DFT results

When polar orthorhombic (Pca21) Hf0.5Zr0.5O2 with uncompensated vacancies on 3.12% of the O sites ((001) film at -2% biaxial strain, one quasi-random Hf16Zr16O62 cell, single domain, axis 1 the long one and 3 along the polarization as counted from fluorite) is calculated with PBEsol (remark: not checked against measurements), the effective thin-film piezoelectric coefficient d33,f (substrate-clamped, along the surface normal) is -3.21 pm/V.
When an O atom (bonded to 3 Ga at 1.81 to 1.94 Å) in Ga2O3 (amorphous) (non-defective cell, melt-quench realization 5) is calculated with r2SCAN with semicore states (remark: such values missed their lab check; a learned potential made the glass), the ¹⁷O quadrupolar coupling constant C_Q is -5.73 MHz.
We ran rev-vdW-DF2//r2SCAN+rVV10 on the removal of one surface atom as GeBr2(g) on Ge(110), with one H on each top Ge atom, after replacing 4.4 H per nm² by Br (1.36 nm² cell) (remark: not checked against measurements; an upper bound) and found that its removal energy of the most easily removed site found, with surface species providing any ligands is 2.58 eV.
When the reaction NH3(g) + CH3* → NH2* + CH4(g) (exchange with a surface group; the molecule's H atom bonds to the surface group's C atom, and the rest of the molecule stays on the surface) at a surface Ga atom on otherwise clean GaN(10-10), strained by −1.5% in its plane (a neighbouring N bears H, 1.28 nm² cell) is calculated with rev-vdW-DF2//r2SCAN+rVV10 (remark: not checked against measurements), the adsorption energy of the reactant before it reacts (negative values mean binding) is -1.56 eV, the energy of reaction between isolated reactants and isolated products is -0.43 eV, the reaction energy from separated reactants to adsorbed products, before desorption is -0.64 eV and the E_des of the gaseous product is 0.21 eV.
When the reaction Ga(HCOO)2* + F* → GaF(HCOO)2(g) at the added Ga atom (originally bonded to 6 F) on GaF3(01-12) slab with one more GaF3 unit (2.01 nm² slab cell) is calculated with ωB97M-V//r2SCAN+rVV10 (remark: not checked against measurements; a state may be metastable), the ΔE_des of the etch product is 3.58 eV.
We ran HSE06 on a B antisite on the N site in h-BN [P6_3/mmc, No. 194] (total magnetic moment 0 μB for q = 0 and 1 μB for q = -1) (remark: such energies were too low in their lab check) and found that its photon energy of vertical emission on electron capture at charge 0, if radiative is 1.81 eV, its vertical optical ionization energy, electron to the conduction band, initial charge state -1 is 2.58 eV, its vertical emission energy for radiative capture of a hole by the defect in charge state -1 is 2.97 eV and its vertical optical ionization energy, hole to the valence band, initial charge state 0 is 3.74 eV.
When Sn on Ga's site next to interstitial H in zinc-blende GaAs [F-43m] (charge +1, spin 1/2, about C3v symmetry, nucleus: H with 1 As at 1.56 Å, part of the defect, 4.51 Å from the atom with the most spin) is calculated with HSE06 (remark: this charge is never the stable one), the ¹H A-tensor principal component of least magnitude is 288 MHz, the ¹H principal hyperfine coupling constant (intermediate in magnitude) is 289 MHz and the largest-magnitude eigenvalue of A(¹H) is 289 MHz.
We ran r²SCAN on PbTe (111) [Fm-3m, No. 225] (18.9 Å slab model cleaved along a stepped path, 4.62 Å by 8.00 Å cell, Te atom 1.46 Å deeper than the atom nearest the vacuum) (remark: may depend on the slab's thickness) and found that its partial charge from Bader analysis is -0.68 e and its minimum Te-Pb distance is 2.956 angstrom.
We ran r2SCAN+rVV10 on r2SCAN geometries on one impact of a neutral 25 eV Ar atom on β-Si3N4(0001) with 6.0 F and 6.0 NH per nm² (incident along the normal, on a line that passes 0.15 Å from H 0.7 Å above the top and 0.52 Å from N 0.2 Å below the top, slab at 0 K) (remark: not checked against measurements; the slab is thin for this impact; one trajectory, not a mean) and found that its energy of the relaxed post-impact slab and all outgoing species at rest, relative to the initial slab plus the isolated projectile is 2.09 eV.
We ran r2SCAN on HSE06 geometries on the Nb-Mg pair (Nb_Zr–Mg_Zr) in monoclinic ZrO2 (charge -2, spin 1/2, about C1 symmetry, nucleus: O with 3 Zr at 2.15 to 2.26 Å and 1 Nb at 2.21 Å, 2.21 Å from the atom with the most spin) and found that its C_Q(¹⁷O) is -0.81 MHz and its site spin magnetisation (Voronoi-cell integration) is 0.026 electrons.
We ran r2SCAN+rVV10 on the band of the O-Zn stretch of Zn bonded to two O (mixed with the In-O stretch of O bonded to Ga, In and Zn; one mode per cell) at the reacting site after the step O-H* + O-ZnEt* → (O)2Zn* + C2H6 (earlier: ZnEt2 binds at O-H and loses Et as C2H6) on amorphous InGaZnO4 with 6.9 OH/nm² (1.2 nm² per periodic cell) (remark: such values missed their lab check in r2SCAN+rVV10; one small patch, and a learned potential made the glass; the product may have lower forms) and found that its harmonic frequency is 729 cm⁻¹ and its harmonic frequency with H replaced by D is 729 cm⁻¹.
We ran LAK on r2SCAN geometries on a Zn atom (bonded to 4 O and 1 H; to 4 O without the defect; 1.76 Å from the defect) at interstitial H (charge -1; as H on metal; nearest metals Ga at 1.6 Å, Zn at 1.8 Å, Ga at 3.0 Å, Ga at 3.1 Å and Ga at 3.2 Å) in amorphous Ga-Zn-O with Ga:Zn = 2:1 (remark: such values missed their lab check; a learned potential made the glass; usually not the lowest form at this charge; includes a lasting rearrangement of the glass) and found that its zinc-67 quadrupolar coupling C_Q is 20.5 MHz.
We ran r2SCAN+rVV10//rev-vdW-DF2 on CoH(PF3)4 adsorbed on the mixed cobalt/silicon-terminated (100) face of CoSi already covered with 10.2 hydrogen atoms per square nanometer (slab cell with a surface area of 1.56 nm²) (remark: the same calculation in rev-vdW-DF2 missed its lab check on clean surfaces; the slab's lower magnetic state isn't used) and found that its chemisorption or physisorption energy (negative if bound) is -0.65 eV and its change in E_ads with respect to the pristine surface (positive = less strongly bound) is 0.19 eV.
We ran r2SCAN+rVV10 on polar orthorhombic Hf0.5Zr0.5O2 (space group Pca2_1) with 3.12% of the cations replaced by Ca and 6.25% by Ta (unstressed, one Zr15Hf14Ta2CaO64 special quasi-random structure, single-domain, long axis labelled 1, positive 3 along the polarization relative to the fluorite parent phase) (remark: not checked against measurements) and found that its piezoelectric coefficient d33 is -2.3 pm/V, its piezoelectric coefficient d31 is -2.8 pm/V, its piezoelectric coefficient d32 is -2.4 pm/V, its piezoelectric coefficient d15 is -2.4 pm/V, its piezoelectric coefficient d24 is 8.0 pm/V and its substrate-clamped piezoelectric response d33,f along c is -3.88 pm/V.
When bulk AlN (P63mc) in which indium occupies 2.78% of the aluminum positions (impurity density 1.3×10²¹ cm⁻³) (periodically doped with neutral impurities, r2SCAN cell parameters from before doping, excluding SOC) is calculated with LAK on r2SCAN geometries (remark: not checked against measurements), the VBM shift upon doping, with host-core alignment is 0.018 eV, the valence-band-edge spectral weight after doping is 92 %, the In share of the VB edge is 2.3 %, the change in CBM energy due to doping, with the host atom cores as reference is -0.238 eV, the CBM spectral weight is 92 % and the indium character of the conduction band edge is 12 %.
We ran HISS + transition-state theory with a kT/h prefactor on an Si2N• center near the Si3N4/Si(001) interface (1.6 Å into the amorphous Si3N4 from interface 2, total charge -1, reaction: N-H → bare N + H in a nearby bond) (remark: one path at one site in one model; the bonds that change differ from those named; the products have a lower arrangement; not checked against measurements) and found that its log10 of the ZPE-corrected reverse rate constant in s⁻¹ at 125 °C is 8.4 and its log10 of the ZPE-corrected reverse rate constant in s⁻¹ at 400 °C is 10.5.